Calculated properties

Al adatom on freestanding monolayer 1T-SnS2
functional: hybrid DFT (HSE06)
remark: the adatom has sunk in, nearly as a split interstitial; the defect holds the carrier little better than the perfect sheet does; a charge is only barely stable; such values missed their lab check
charge-state transition level (+1/+2) referenced to the VBM: 0.17 eV
charge-state transition level (+1/+2) under the CBM: 2.35 eV
(+2/+1) charge transition level relative to the vacuum level: -7.27 eV

wurtzite ZnO(10-10) bearing 11.9 F per nm² after fluorination, C atom (bonded to H, N and C; one of 2 alike) of intact adsorbed pyridine, coverage 0.75 × 10¹⁴ cm⁻²
functional: r²SCAN on r²SCAN+rVV10 geometries
remark: the surface is metastable, as it has a lower form; a bond of the surface opens
ground-state QTAIM charge of C: 0.42 e
q_Bader(C) with the core hole (hole charge included): -0.72 e
increase in the adsorbate's Bader electron population with the core hole (an overestimate of the charge transfer): 0.14

amorphous oxide of Ga and Zn in the atomic ratio 2:1, Ga atom (bonded to 5 O; 3.85 Å from the defect) at an O vacancy (charge 0; the missing O was bonded to 3 Ga; nearest metals Ga at 1.3 Å, Ga at 1.8 Å, Ga at 2.9 Å, Zn at 3.4 Å and Ga at 3.5 Å)
functional: LAK on r²SCAN geometries
remark: such values missed their lab check; a learned potential made the glass; includes a lasting rearrangement of the glass
C_Q(⁷¹Ga): -10.9 MHz

(001)-oriented polar orthorhombic Hf0.5Zr0.5O2 (space group Pca2_1) between short-circuited titanium-terminated TiN(111) electrodes, 8 cation planes thick, ordered alloy, rock-salt TiN strained to fit the film, abrupt single-domain model, polarization counted from cubic fluorite, with 1/2 O removed and 1/2 N added for each outermost cation at its top interface, polarized toward the top interface
functional: RPBE on r²SCAN+rVV10 geometries
remark: not checked against measurements; the film became distorted at an interface; the reference film became distorted at an interface; includes any change in the interface's reconstruction
energy change from the stoichiometric interface (relative to O2 and N2 at 0 K, uncorrected): 1.76 eV per O replaced

amorphous Ta2O5 with a surface OH density of 4.7 nm⁻², etch step *Ta + *OH + HBr(g) → *Ta-Br + H2O(g) (HBr turning OH into H2O), site Ta initially bonded to O at 1.86, 1.90, 1.93, 1.97, 2.16 and 2.17 Å, 1.27 nm² cell
functional: r²SCAN+rVV10
remark: one patch of a glass that a learned potential made; the saddle covers only a later part of the step; the surface is metastable, as it has a lower form
Ta-Br distance at the transition state (a bond that the reaction forms): 3.35 Å
O-H distance at the transition state (a bond that the reaction forms): 0.99 Å
scissile Br–H bond length in the transition structure: 2.15 Å
scissile O–Ta bond length in the transition structure: 2.26 Å

monoclinic ZrO2 (P21/c), Li on Zr's site, charge -1
functional: DFT (r2SCAN)
remark: such values missed their lab check
initial-state O 1s core-level shift ΔE_B with respect to the perfect crystal for the atom at 3.5 Å from the defect centre: -0.19 eV
initial-state ΔE_B(O 1s), defective minus perfect crystal, for a single atom 3.6 Å from the defect centre (lower signed value of 2 site types there): -0.26 eV
initial-state ΔE_B(O 1s) w.r.t. perfect crystal (one atom at r = 3.6 Å from defect center, higher-valued of 2 site types at this r): -0.13 eV

polar orthorhombic (Pca21) HfO2 with Y on 3.12% of the cation sites and V on 3.12% of the cation sites, stress-free, one quasi-random Hf30YVO64 cell, uniform polarization reversal with oxygen crossing the cation planes, through Pbcm
functional: HSE06 on r²SCAN+rVV10 geometries
remark: not checked against measurements
activation barrier for ferroelectric switching: 188.6 meV per formula unit

α-cristobalite SiO2(101) with 4.9 single silanols per nm², band of the Mo-H stretch of MoH bonded to two N and O (one mode per cell) at the reacting site after the step O-Mo(NMe2)3* → O-MoH(NMe2)2* + MeN=CH2 (earlier: Mo(NMe2)4 binds at O-H and loses NMe2 as HNMe2), 1.6 nm² cell
functional: DFT-PBEsol
remark: the product may have lower forms
mean bond distance of the stretching bonds: 1.725 Å

pristine Si(100) in the p(2×2) asymmetric-dimer structure, one impact of a neutral 25 eV F atom, normal incidence, aimed 0.1 Å from the topmost Si atom, impact parameters 0.10 Å to top-layer Si and 1.82 Å to Si lying 1.4 Å below the top, slab temperature 0 K, depth measured from the topmost host atom (negative above it)
functional: r²SCAN molecular dynamics
remark: the pseudopotentials make the closest collision's repulsion too low; the slab is thin for this impact; one trajectory, not a mean
instantaneous depth of the bombarding particle 39.8 fs into the trajectory: -1.59 Å

Ru at the Σ13 (320)[001] symmetric tilt grain boundary in fcc Cu, solute coverage of one atom per 0.69 nm²
functional: DFT-PBEsol
remark: only its sign in r2SCAN was checked against measurements
Rice-Wang change in work of separation per solute atom, solute at its most stable site on either fracture surface (negative if embrittling): 0.08 eV

amorphous Al2O3 with 7.2 F per nm², O atom (bonded to Ru, and to Al of the surface) of intact adsorbed RuO4, coverage 0.90 per nm²
functional: r²SCAN+rVV10
remark: one small patch, and a learned potential made the glass; the surface is metastable, as it has a lower form
bonded O–Ru distance: 1.73 Å
distance from adsorbate O to the bonded surface Al atom: 1.98 Å
z coordinate relative to the highest non-hydrogen atom of the slab without adsorbate: 0.1 Å

amorphous InGaZnO4 with 6.9 OH per nm², Ti atom (in C4H13N2OTi; bonded to O and 2 N, and to 2 O of the surface) of the adsorbed product of the step O-Ti(NMe2)3* + H2O → O-Ti(NMe2)2(OH)* + HNMe2 (earlier: Ti(NMe2)4 binds at O-H and loses NMe2 as HNMe2), coverage 0.86 per nm²
functional: PBEsol ΔSCF on r²SCAN+rVV10 geometries
remark: not checked against measurements; one small patch, and a learned potential made the glass; the surface is metastable, as it has a lower form; the product may have lower forms; less sure for a transition metal in a compound
core-level Ti 2p3/2 binding-energy shift (relative to Ti bonded to 4 N in gaseous Ti(NMe2)4): 0.83 eV